DFT results

formula & symmetry & case & method & result \\
\hline
WSSe & - & free-standing 2D crystal & PBEsol & unit-cell parameter a 3.208 angstrom; mean NN distance 2.443 angstrom; vertical distance between the top and bottom atoms 3.243 angstrom; shortest center-to-vertex distance in the S coordination polyhedron 2.405 angstrom; longest S bond length in the first coordination shell 2.405 angstrom \\
Zn5S4Se & R3m & - & PBEsol & unit-cell parameter a 3.827 angstrom; c 47.01 angstrom; crystal density 4.461 g/cm³; mean NN distance 2.332 angstrom \\